Q: What does PBEsol give for BaPt₂Au₃ [P6/mmm]?
A: The Hill-averaged shear modulus G_H is 47.99 GPa, the aggregate Young's modulus Y (VRH) is 128.2 GPa, the single-crystal elastic constant C11 is 165.9 GPa, the single-crystal elastic constant C12 is 91.17 GPa, the single-crystal elastic constant C13 is 109.6 GPa and the single-crystal elastic constant C33 is 247.3 GPa.

Task: estimate the PET-OMat-S (machine-learned potential) result for ordered Sr₁.₅Ca₂.₅NiS₆ [R32].
Answer: Hill-averaged shear modulus G_H 24.49 GPa, aggregate Young's modulus Y (VRH) 62.51 GPa, maximum phonon frequency at Γ (simulation cell) 303.1 cm^-1, mixing energy relative to Ca₄NiS₆ and Sr₄NiS₆ in the R3̄c structure -1.024 meV per atom, Poisson's ratio (Voigt–Reuss–Hill average) 0.276 and longitudinal sound velocity v_l (polycrystalline) 4.907 km/s

Q: What does SevenNet-l3i5 (machine-learned potential) give for In₂GaP₂Sb [Cm]?
A: The Hill-averaged shear modulus G_H is 27.46 GPa, the aggregate Young's modulus Y (VRH) is 70.21 GPa, the Poisson's ratio (Voigt–Reuss–Hill average) is 0.278, the estimated Vickers hardness (empirical correlation) is 4.146 GPa, the longitudinal sound velocity v_l (polycrystalline) is 4.284 km/s and the aggregate shear-wave velocity V_S is 2.374 km/s.

Task: estimate the PET-OMAD-S (machine-learned potential) result for Nb2S5 [C2/c].
Answer: Hill-averaged shear modulus G_H 25.11 GPa, aggregate Young's modulus Y (VRH) 60.52 GPa, maximum phonon frequency at Γ (simulation cell) 428.4 cm^-1, Poisson's ratio (Voigt–Reuss–Hill average) 0.205, longitudinal sound velocity v_l (polycrystalline) 4.097 km/s and aggregate shear-wave velocity V_S 2.495 km/s

Task: estimate the PET-MAD-S 1.6 (machine-learned potential) result for ordered Al₀.₂₅In₀.₇₅N [Amm2].
Answer: Hill-averaged shear modulus G_H 59.57 GPa, aggregate Young's modulus Y (VRH) 156.9 GPa, mixing energy relative to AlN and InN in the P42/mnm structure 58.63 meV per atom, Poisson's ratio (Voigt–Reuss–Hill average) 0.317, estimated Vickers hardness (empirical correlation) 8.995 GPa and longitudinal sound velocity v_l (polycrystalline) 6.070 km/s

Task: estimate the PET-OMat-S (machine-learned potential) result for ordered W₂.₅Mo₀.₅Ni [P4̄m2].
Answer: Hill-averaged shear modulus G_H 107.5 GPa, aggregate Young's modulus Y (VRH) 284.5 GPa, single-crystal elastic constant C11 520.0 GPa, single-crystal elastic constant C12 136.6 GPa, single-crystal elastic constant C13 149.6 GPa and single-crystal elastic constant C33 502.6 GPa

Task: estimate the PET-OMat-S+D3(BJ) (machine-learned potential) result for HgS [Pnma].
Answer: Hill-averaged shear modulus G_H 11.33 GPa, aggregate Young's modulus Y (VRH) 29.03 GPa and Poisson's ratio (Voigt–Reuss–Hill average) 0.281

Task: estimate the PET-OMAD-S (machine-learned potential) result for ordered MgAl₀.₅Ga₁.₅GeN₄ [Cm].
Answer: Hill-averaged shear modulus G_H 85.86 GPa, aggregate Young's modulus Y (VRH) 217.9 GPa, maximum phonon frequency at Γ (simulation cell) 769.8 cm^-1, mixing energy relative to MgGa₂GeN₄ and MgAl₂GeN₄ in the Amm2 structure 0.466 meV per atom, Poisson's ratio (Voigt–Reuss–Hill average) 0.269 and longitudinal sound velocity v_l (polycrystalline) 7.473 km/s

Task: estimate the MACE-MPA-0 (machine-learned potential) result for HgZn7S7Te [Pm].
Answer: Hill-averaged shear modulus G_H 25.77 GPa, aggregate Young's modulus Y (VRH) 67.81 GPa and Poisson's ratio (Voigt–Reuss–Hill average) 0.316

Q: What does PBEsol give for CuHg2GaS4 [I-4]?
A: The Hill-averaged shear modulus G_H is 24.21 GPa, the aggregate Young's modulus Y (VRH) is 65.32 GPa, the single-crystal elastic constant C11 is 92.82 GPa, the single-crystal elastic constant C12 is 63.65 GPa and the single-crystal elastic constant C13 is 62.09 GPa.

Task: estimate the Stillinger-Weber (force field) result for CdZn₂STe₂ [Imm2].
Answer: Hill-averaged shear modulus G_H 25.33 GPa, aggregate Young's modulus Y (VRH) 66.61 GPa, Poisson's ratio (Voigt–Reuss–Hill average) 0.315, longitudinal sound velocity v_l (polycrystalline) 4.156 km/s, aggregate shear-wave velocity V_S 2.160 km/s and θ_D from elastic constants 239.8 K

Task: estimate the PBEsol result for HgZn₂SSe₂ [P1] (remark: doubtful: it relaxed to a cell whose proportions differ from the given one's by over 8%).
Answer: Hill-averaged shear modulus G_H 24.26 GPa, aggregate Young's modulus Y (VRH) 64.55 GPa, Poisson's ratio (Voigt–Reuss–Hill average) 0.331, longitudinal sound velocity v_l (polycrystalline) 3.918 km/s, aggregate shear-wave velocity V_S 1.971 km/s and θ_D from elastic constants 231.0 K

Q: What does PET-OMat-S+D3(BJ) (machine-learned potential) give for Bi4S5Se [C2/m]?
A: The Hill-averaged shear modulus G_H is 17.62 GPa, the aggregate Young's modulus Y (VRH) is 45.09 GPa, the Poisson's ratio (Voigt–Reuss–Hill average) is 0.279, the longitudinal sound velocity v_l (polycrystalline) is 2.976 km/s, the aggregate shear-wave velocity V_S is 1.647 km/s and the θ_D from elastic constants is 181.0 K.

Q: What does PBEsol give for KMgCuSe2 [P2/c]?
A: The Hill-averaged shear modulus G_H is 7.77 GPa, the aggregate Young's modulus Y (VRH) is 20.56 GPa, the Poisson's ratio (Voigt–Reuss–Hill average) is 0.324, the longitudinal sound velocity v_l (polycrystalline) is 2.832 km/s, the aggregate shear-wave velocity V_S is 1.447 km/s and the θ_D from elastic constants is 164.0 K.

Task: estimate the PET-OMat-S (machine-learned potential) result for HfCo₆Ga₅ [Cmmm].
Answer: Hill-averaged shear modulus G_H 45.78 GPa, aggregate Young's modulus Y (VRH) 125.7 GPa, Poisson's ratio (Voigt–Reuss–Hill average) 0.373, longitudinal sound velocity v_l (polycrystalline) 4.827 km/s, aggregate shear-wave velocity V_S 2.173 km/s and θ_D from elastic constants 313.8 K

Q: What does r2SCAN give for ordered ZrSiTe₀.₅Se₀.₂₅S₀.₂₅ [I4mm]?
A: The Hill-averaged shear modulus G_H is 52.24 GPa, the aggregate Young's modulus Y (VRH) is 120.8 GPa, the mixing energy relative to Zr₂Si₂TeSe and Zr₂Si₂TeS in the P4mm structure is 2.821 meV per atom, the Poisson's ratio (Voigt–Reuss–Hill average) is 0.156, the longitudinal sound velocity v_l (polycrystalline) is 4.742 km/s and the aggregate shear-wave velocity V_S is 3.027 km/s.

Task: estimate the SevenNet-l3i5 (machine-learned potential) result for Mg₅ZnGe₃O₁₂ [P1].
Answer: Hill-averaged shear modulus G_H 29.82 GPa, aggregate Young's modulus Y (VRH) 81.31 GPa, maximum phonon frequency at Γ (simulation cell) 770.4 cm^-1, mixing energy relative to Zn₂GeO₄ and Mg₂GeO₄ in the R3̄ structure -1.197 meV per atom, Poisson's ratio (Voigt–Reuss–Hill average) 0.363 and longitudinal sound velocity v_l (polycrystalline) 6.377 km/s

Task: estimate the PBEsol result for Ra₂ZnBi₂ [Ibam].
Answer: Hill-averaged shear modulus G_H 14.80 GPa, aggregate Young's modulus Y (VRH) 38.09 GPa, Poisson's ratio (Voigt–Reuss–Hill average) 0.287, longitudinal sound velocity v_l (polycrystalline) 2.492 km/s and aggregate shear-wave velocity V_S 1.363 km/s

Q: What does PET-MAD-S 1.6 (machine-learned potential) give for ordered Zr₀.₁₂₅Ti₀.₈₇₅Se [Cm]?
A: The Hill-averaged shear modulus G_H is 61.55 GPa, the aggregate Young's modulus Y (VRH) is 152.3 GPa, the maximum phonon frequency at Γ (simulation cell) is 298.6 cm^-1, the Poisson's ratio (Voigt–Reuss–Hill average) is 0.238, the longitudinal sound velocity v_l (polycrystalline) is 5.408 km/s and the aggregate shear-wave velocity V_S is 3.173 km/s.

Q: What does MACE-MPA-0 (machine-learned potential) give for Y₅RuAg₄ [P4/mmm]?
A: The Hill-averaged shear modulus G_H is 32.03 GPa, the aggregate Young's modulus Y (VRH) is 83.27 GPa, the single-crystal elastic constant C11 is 112.0 GPa, the single-crystal elastic constant C12 is 47.00 GPa, the single-crystal elastic constant C13 is 52.50 GPa and the single-crystal elastic constant C33 is 96.23 GPa.

Task: estimate the LDA result for Zr₆Co₄AgAu [I4/mmm].
Answer: Hill-averaged shear modulus G_H 36.56 GPa, aggregate Young's modulus Y (VRH) 101.9 GPa, maximum phonon frequency at Γ (simulation cell) 232.6 cm^-1, mixing energy relative to Zr₃Co₂Au and Zr₃Co₂Ag in the P4/mmm structure -4.613 meV per atom, Poisson's ratio (Voigt–Reuss–Hill average) 0.394 and longitudinal sound velocity v_l (polycrystalline) 4.747 km/s

Task: estimate the PET-MAD-S 1.6+D3(BJ) (machine-learned potential) result for LaGaSe₂ [Pm].
Answer: Hill-averaged shear modulus G_H 31.66 GPa, aggregate Young's modulus Y (VRH) 80.69 GPa and Poisson's ratio (Voigt–Reuss–Hill average) 0.274

Task: estimate the PET-MAD-S 1.6+D3(BJ) (machine-learned potential) result for RhClI₂ [C2/m].
Answer: Hill-averaged shear modulus G_H 12.10 GPa, aggregate Young's modulus Y (VRH) 30.78 GPa and Poisson's ratio (Voigt–Reuss–Hill average) 0.272

Task: estimate the PET-OMat-S (machine-learned potential) result for ordered In₀.₈Al₀.₂Sb [I4̄m2].
Answer: Hill-averaged shear modulus G_H 18.97 GPa, aggregate Young's modulus Y (VRH) 49.26 GPa, single-crystal elastic constant C11 70.23 GPa, single-crystal elastic constant C12 19.97 GPa, single-crystal elastic constant C13 32.25 GPa and single-crystal elastic constant C33 56.58 GPa

Q: What does PET-OMat-S (machine-learned potential) give for YScCu [I4mm]?
A: The Hill-averaged shear modulus G_H is 25.14 GPa, the aggregate Young's modulus Y (VRH) is 65.62 GPa, the single-crystal elastic constant C11 is 82.06 GPa, the single-crystal elastic constant C12 is 40.85 GPa, the single-crystal elastic constant C13 is 46.39 GPa and the single-crystal elastic constant C33 is 73.50 GPa.

Task: estimate the SevenNet-0 (machine-learned potential) result for ZrNb₃Ti₂Ge₄ [Amm2].
Answer: Hill-averaged shear modulus G_H 42.09 GPa, aggregate Young's modulus Y (VRH) 115.7 GPa, maximum phonon frequency at Γ (simulation cell) 259.0 cm^-1, mixing energy relative to Zr₂TiGe₂ and Nb₂TiGe₂ in the P4/mbm structure 1.483 meV per atom, Poisson's ratio (Voigt–Reuss–Hill average) 0.375 and longitudinal sound velocity v_l (polycrystalline) 5.406 km/s

Task: estimate the EAM (force field) result for Pt4NiAl4Co [Amm2] (remark: doubtful: it relaxed to a cell whose proportions differ from the given one's by over 8%).
Answer: Hill-averaged shear modulus G_H 57.27 GPa, aggregate Young's modulus Y (VRH) 155.8 GPa, maximum phonon frequency at Γ (simulation cell) 309.6 cm^-1, Poisson's ratio (Voigt–Reuss–Hill average) 0.360, longitudinal sound velocity v_l (polycrystalline) 4.739 km/s and aggregate shear-wave velocity V_S 2.215 km/s

Q: What does PET-OMat-S (machine-learned potential) give for Co8NiAg [P3m1]?
A: The Hill-averaged shear modulus G_H is 74.16 GPa, the aggregate Young's modulus Y (VRH) is 194.4 GPa, the single-crystal elastic constant C11 is 298.1 GPa, the single-crystal elastic constant C12 is 137.1 GPa, the single-crystal elastic constant C13 is 92.18 GPa and the single-crystal elastic constant C33 is 304.0 GPa.

Q: What does PBEsol give for ordered MgSe₀.₅Te₀.₅ [P4/mmm]?
A: The Hill-averaged shear modulus G_H is 37.11 GPa, the aggregate Young's modulus Y (VRH) is 91.18 GPa, the single-crystal elastic constant C11 is 105.4 GPa, the single-crystal elastic constant C12 is 33.55 GPa and the single-crystal elastic constant C13 is 28.47 GPa.

Q: What does PET-MAD-S 1.6 (machine-learned potential) give for CaPd₆In₆ [Immm]?
A: The Hill-averaged shear modulus G_H is 40.99 GPa, the aggregate Young's modulus Y (VRH) is 107.0 GPa and the Poisson's ratio (Voigt–Reuss–Hill average) is 0.305.

Task: estimate the PET-OMAD-S (machine-learned potential) result for Y₆Cu₂ZnAg₃ [I4mm].
Answer: Hill-averaged shear modulus G_H 29.68 GPa, aggregate Young's modulus Y (VRH) 77.88 GPa, maximum phonon frequency at Γ (simulation cell) 162.3 cm^-1, mixing energy relative to Y₃CuZn₂ and Y₃CuAg₂ in the P4/mmm structure -0.749 meV per atom, Poisson's ratio (Voigt–Reuss–Hill average) 0.312 and longitudinal sound velocity v_l (polycrystalline) 4.041 km/s

Q: What does r2SCAN give for MgS [P4₂/mnm]?
A: The Hill-averaged shear modulus G_H is 14.91 GPa, the aggregate Young's modulus Y (VRH) is 41.06 GPa, the single-crystal elastic constant C11 is 59.82 GPa, the single-crystal elastic constant C12 is 49.11 GPa, the single-crystal elastic constant C13 is 49.19 GPa and the single-crystal elastic constant C33 is 101.6 GPa.